Calculated properties

hydroxylated monoclinic HfO2(-111) slab with a terminal OH density of 2.3 nm⁻² and a bridging OH density of 2.3 nm⁻², reaction [C4H9S]* + HfCl4 → Cl* + [C4H9S]HfCl3* at a full inhibitor layer of butanethiol (bound by BuSH + OH* → C4H9S* + H2O; 3.8 per nm²), 1.31 nm² periodic slab model by ωB97M-V//r2SCAN+rVV10 (remark: not checked against measurements) => reaction energy (from the separated reactants to the separated products) 0.56 eV